Simulation summary

* sublimation 1/2 Cu2(C9H19N2O)2(s) → CuC9H19N2O(g) (C9H19N2O has SMILES CCOC(=NC(C)C)[N-]C(C)C), molecular crystal, space group P21/c, Z = 2 in the primitive cell: PBE0-D4//rev-vdW-DF2 (remark: the same calculation in rev-vdW-DF2 missed its lab check on differences between like compounds) electronic sublimation energy (no vibrational corrections) 290.5 kJ/mol, ΔH$_{sub}$(298 K) 283.7 kJ/mol
* sublimation Ga2(C2H7N2)2(Me)4(s) → Ga2(C2H7N2)2(Me)4(g) (C2H7N2 has SMILES CN(C)[NH-]), molecular crystal, SG P$\bar{1}$, 1 f.u./primitive cell: r²SCAN-D4//rev-vdW-DF2 (remark: the same calculation in rev-vdW-DF2 missed its lab check on differences between like compounds) electronic sublimation energy (no vibrational corrections) 98.4 kJ/mol, ΔH$_{sub}$(298 K) 92.9 kJ/mol, ΔE$_{disp}$ (D4 part of the static sublimation energy) 61.0 kJ/mol
* solid Al(C11H24N3)3 (C11H24N3 has SMILES CCN(CC)C(=NC(C)C)[N-]C(C)C), hypothetical molecular crystal isostructural with its indium counterpart, space group C2/c, 2 formula units per primitive cell: rev-vdW-DF2 (remark: this method missed its lab check on differences between like compounds; this functional's sublimation energies depend on the pseudopotentials) electronic sublimation energy (no vibrational corrections) 161.0 kJ/mol, sublimation enthalpy at 298 K, estimated as the static lattice energy magnitude minus 2RT 156.0 kJ/mol, E$_{coh}$ (relative to isolated molecules at the in-crystal geometry) 174.6 kJ/mol, molecular relaxation energy (gas-phase minimum minus isolated molecule at its crystal geometry) -13.6 kJ/mol
* sublimation 1/4 Cu4(C6H15SSi)4(s) → CuC6H15SSi(g) (C6H15SSi has SMILES CC(C)(C)[Si](C)(C)[S-]), molecular crystal, space group P$\bar{1}$, Z = 2 in the primitive cell: PBE0-D4//rev-vdW-DF2 (remark: the same calculation in rev-vdW-DF2 missed its lab check on differences between like compounds) electronic sublimation energy (no vibrational corrections) 267.5 kJ/mol, sublimation enthalpy at 298 K, estimated as the static lattice energy magnitude minus 2RT 262.6 kJ/mol
* the sublimation Hf2(C5H12N3)6Cl2(s) → Hf2(C5H12N3)6Cl2(g) (C5H12N3 has SMILES CN(C)C(=[N-])N(C)C), molecular crystal, space group P-1, 1 formula unit per primitive cell: r²SCAN-D4//rev-vdW-DF2 (remark: the same calculation in rev-vdW-DF2 missed its lab check on differences between like compounds) electronic sublimation energy (no vibrational corrections) 221.1 kJ/mol, sublimation enthalpy at 298 K, estimated as the static lattice energy magnitude minus 2RT 216.1 kJ/mol, ΔE$_{disp}$ (D4 part of the static sublimation energy) 139.1 kJ/mol
* solid Ta(C2H6Te)Cl5 (C2H6Te has SMILES C[Te]C), molecular crystal, space group Cmc21, 2 formula units per primitive cell: r²SCAN+rVV10//rev-vdW-DF2 (remark: the same calculation in rev-vdW-DF2 missed its lab check on differences between like compounds) electronic sublimation energy (no vibrational corrections) 107.8 kJ/mol, ΔH$_{sub}$(298 K) 102.9 kJ/mol
* sublimation 1/2 Ga2(hmds)2(C7H17N2)2H2(s) → GaC13H36N3Si2(g) (C7H17N2 has SMILES CN(C)CC(C)(C)C[NH-]), molecular crystal, space group P21/c, Z = 2 in the primitive cell: r²SCAN+rVV10//rev-vdW-DF2 (remark: the same calculation in rev-vdW-DF2 missed its lab check on differences between like compounds) electronic sublimation energy (no vibrational corrections) 160.7 kJ/mol, sublimation enthalpy at 298 K, estimated as the static lattice energy magnitude minus 2RT 155.7 kJ/mol
* solid Mo(C16H20)(Me)2 (C16H20 has SMILES CC(C)(c1ccc[cH-]1)C(C)(C)c1ccc[cH-]1), hypothetical molecular crystal isostructural with its tungsten counterpart, space group P21/c, 4 formula units per primitive cell: r²SCAN+rVV10//rev-vdW-DF2 (remark: the same calculation in rev-vdW-DF2 missed its lab check on differences between like compounds) electronic sublimation energy (no vibrational corrections) 122.4 kJ/mol, sublimation enthalpy at 298 K, estimated as the static lattice energy magnitude minus 2RT 117.4 kJ/mol
* solid C4H11ClSi (SMILES C[Si](C)(C)CCl), molecular crystal, space group Pna21, 4 formula units per primitive cell: r²SCAN+rVV10//rev-vdW-DF2 (remark: the same calculation in rev-vdW-DF2 missed its lab check on differences between like compounds) electronic sublimation energy (no vibrational corrections) 59.0 kJ/mol, ΔH$_{sub}$(298 K) 54.1 kJ/mol
* the sublimation Rh2(C5HF6N2)4(MeCN)2(s) → Rh2(C5HF6N2)4(MeCN)2(g) (C5HF6N2 has SMILES FC(F)(F)c1cc(C(F)(F)F)[n-]n1), molecular crystal, space group P-1, 1 formula unit per primitive cell: PBE0-D4//rev-vdW-DF2 (remark: the same calculation in rev-vdW-DF2 missed its lab check on differences between like compounds) electronic sublimation energy (no vibrational corrections) 143.7 kJ/mol, sublimation enthalpy at 298 K, estimated as the static lattice energy magnitude minus 2RT 138.8 kJ/mol, ΔE$_{disp}$ (D4 part of the static sublimation energy) 159.6 kJ/mol
* sublimation In2(C6H12NO)2(Me)4(s) → In2(C6H12NO)2(Me)4(g) (C6H12NO has SMILES CC([O-])=NC(C)(C)C), molecular crystal, space group P-1, hypothetical packing copied from the Al analogue: r²SCAN+rVV10//rev-vdW-DF2 (remark: the same calculation in rev-vdW-DF2 missed its lab check on differences between like compounds) electronic sublimation energy (no vibrational corrections) 127.6 kJ/mol, ΔH$_{sub}$(298 K) 120.5 kJ/mol
* solid Zr(C8H13O3)2(OiPr)2 (C8H13O3 has SMILES CC([O-])=CC(=O)OC(C)(C)C), molecular solid, space group C2/c, 2 f.u. per primitive cell, ordered approximation to the disordered crystal: r²SCAN+rVV10//rev-vdW-DF2 (remark: the same calculation in rev-vdW-DF2 missed its lab check on differences between like compounds) electronic sublimation energy (no vibrational corrections) 143.3 kJ/mol, sublimation enthalpy at 298 K, estimated as the static lattice energy magnitude minus 2RT 138.4 kJ/mol
* solid Nb(NEt2)5, molecular P1 phase with a 3-formula-unit primitive cell: PBE0-D4//rev-vdW-DF2 (remark: the same calculation in rev-vdW-DF2 missed its lab check on differences between like compounds) electronic sublimation energy (no vibrational corrections) 108.9 kJ/mol, sublimation enthalpy at 298 K, estimated as the static lattice energy magnitude minus 2RT 103.9 kJ/mol, ΔE$_{disp}$ (D4 part of the static sublimation energy) 132.4 kJ/mol
* sublimation 1/3 Zn3(C6H12NO)3(Me)3(s) → ZnC7H15NO(g) (C6H12NO has SMILES CC([O-])=NC(C)(C)C), molecular crystal, space group P$\bar{1}$, Z = 2 in the primitive cell: r²SCAN-D4//rev-vdW-DF2 (remark: the same calculation in rev-vdW-DF2 missed its lab check on differences between like compounds) electronic sublimation energy (no vibrational corrections) 119.7 kJ/mol, sublimation enthalpy at 298 K, estimated as the static lattice energy magnitude minus 2RT 114.7 kJ/mol
* sublimation Al2(C5H8N3)2(Me)4(s) → Al2(C5H8N3)2(Me)4(g) (C5H8N3 has SMILES C1CN2CC[N-]C2=N1), molecular solid, space group P$\bar{1}$, 2 f.u. per primitive cell, ordered approximation to the disordered crystal: r²SCAN+rVV10//rev-vdW-DF2 (remark: the same calculation in rev-vdW-DF2 missed its lab check on differences between like compounds) electronic sublimation energy (no vibrational corrections) 157.6 kJ/mol, sublimation enthalpy at 298 K, estimated as the static lattice energy magnitude minus 2RT 152.6 kJ/mol
* bulk solid Hf(NO$_{3}$)$_{4}$, hypothetical molecular crystal isostructural with its titanium counterpart, space group P21/c, 4 formula units per primitive cell: rev-vdW-DF2 (remark: this method missed its lab check on differences between like compounds; this functional's sublimation energies depend on the pseudopotentials) electronic sublimation energy (no vibrational corrections) 83.0 kJ/mol, ΔH$_{sub}$(298 K) 77.6 kJ/mol, E$_{coh}$ (relative to isolated molecules at the in-crystal geometry) 86.2 kJ/mol, molecular relaxation energy (gas-phase minimum minus isolated molecule at its crystal geometry) -3.2 kJ/mol
* sublimation 1/4 Zn4(C6H10NO2)4(Me)4(s) → ZnC7H13NO2(g) (C6H10NO2 has SMILES O=C([O-])N1CCCCC1), molecular crystal, space group P42/n, Z = 2 in the primitive cell: rev-vdW-DF2 (remark: this method missed its lab check on differences between like compounds; this functional's sublimation energies depend on the pseudopotentials) electronic sublimation energy (no vibrational corrections) 131.7 kJ/mol, sublimation enthalpy at 298 K, estimated as the static lattice energy magnitude minus 2RT 126.7 kJ/mol
* solid In(iPr-amd)3, molecular crystal, space group R3, 1 formula unit per primitive cell, an ordered model of a disordered crystal: PBE0-D4//rev-vdW-DF2 (remark: the same calculation in rev-vdW-DF2 missed its lab check on differences between like compounds) electronic sublimation energy (no vibrational corrections) 112.1 kJ/mol, ΔH$_{sub}$(298 K) 109.3 kJ/mol, ΔE$_{disp}$ (D4 part of the static sublimation energy) 142.4 kJ/mol
* sublimation Cu3(C5HF6N2)3(s) → Cu3(C5HF6N2)3(g) (C5HF6N2 has SMILES FC(F)(F)c1cc(C(F)(F)F)[n-]n1), molecular crystal, space group P$\bar{1}$, Z = 2 in the primitive cell: PBE0-D4//rev-vdW-DF2 (remark: the same calculation in rev-vdW-DF2 missed its lab check on differences between like compounds) electronic sublimation energy (no vibrational corrections) 147.6 kJ/mol, ΔH$_{sub}$(298 K) 142.7 kJ/mol, ΔE$_{disp}$ (D4 part of the static sublimation energy) 175.3 kJ/mol
* solid Sr(C5Me5)2(thf)2, molecular crystal, space group C2/c, Z = 4 in the primitive cell: r²SCAN-D4//rev-vdW-DF2 (remark: the same calculation in rev-vdW-DF2 missed its lab check on differences between like compounds) electronic sublimation energy (no vibrational corrections) 161.3 kJ/mol, sublimation enthalpy at 298 K, estimated as the static lattice energy magnitude minus 2RT 156.3 kJ/mol, ΔE$_{disp}$ (D4 part of the static sublimation energy) 94.9 kJ/mol
* solid GeBr4, molecular crystal, space group P21/c, 4 formula units per primitive cell: PBE0-D4//rev-vdW-DF2 (remark: the same calculation in rev-vdW-DF2 missed its lab check on differences between like compounds) electronic sublimation energy (no vibrational corrections) 70.8 kJ/mol, ΔH$_{sub}$(298 K) 65.8 kJ/mol, ΔE$_{disp}$ (D4 part of the static sublimation energy) 79.9 kJ/mol
* solid Zn(C11H22N2OPS)2 (C11H22N2OPS has SMILES CC(C)P([S-])(=NC(=O)N1CCCC1)C(C)C), molecular crystal, space group P-1, 2 formula units per primitive cell: PBE0-D4//rev-vdW-DF2 (remark: the same calculation in rev-vdW-DF2 missed its lab check on differences between like compounds) electronic sublimation energy (no vibrational corrections) 175.3 kJ/mol, ΔH$_{sub}$(298 K) 170.7 kJ/mol, ΔE$_{disp}$ (D4 part of the static sublimation energy) 202.3 kJ/mol
* solid Ti(C9H7)(NMe2)Cl2 (C9H7 has SMILES c1cc[c-]2cccc2c1), molecular P212121 phase with a 4-formula-unit primitive cell: PBE0-D4//rev-vdW-DF2 (remark: the same calculation in rev-vdW-DF2 missed its lab check on differences between like compounds) electronic sublimation energy (no vibrational corrections) 108.3 kJ/mol, sublimation enthalpy at 298 K, estimated as the static lattice energy magnitude minus 2RT 103.3 kJ/mol, ΔE$_{disp}$ (D4 part of the static sublimation energy) 102.3 kJ/mol
* solid Ir(C8H8)(C5H5) (C8H8 has SMILES C1=CC=CC=CC=C1), molecular crystal, space group P21/c, 4 formula units per primitive cell, hypothetical packing copied from the Co analogue: r²SCAN+rVV10//rev-vdW-DF2 (remark: the same calculation in rev-vdW-DF2 missed its lab check on differences between like compounds) electronic sublimation energy (no vibrational corrections) 106.4 kJ/mol, sublimation enthalpy at 298 K, estimated as the static lattice energy magnitude minus 2RT 101.4 kJ/mol